crystal; symmetry; system; functional; result
ordered Hf0.5Ti0.5Te2; P2/c, monoclinic; -; r²SCAN; D(E) averaged from about 0.4 eV below to about 0.4 eV above E_F 0.395 states/eV per atom
Al5CoRu5Nb; I-4m2, tetragonal; -; TASK; D(E) averaged from about 0.4 eV below to about 0.4 eV above E_F 0.503 states/eV per atom
PdNb2Ta8; C2/m, monoclinic; +0.8% uniaxial strain along [010]; r²SCAN; "D(E) averaged from about 0.4 eV below to about 0.4 eV above E_F 0.922 states/eV per atom; ΔE vs. the undeformed cell 0.569 meV per atom; uniaxial stress (+ tensile, − compressive) 1.323 GPa"
SbTeSe4; C2/c, monoclinic; -; rev-vdW-DF2; "D(E) averaged from about 0.4 eV below to about 0.4 eV above E_F 0.374 states/eV per atom; relative energy vs. P2/m ordering 0.406 meV per atom"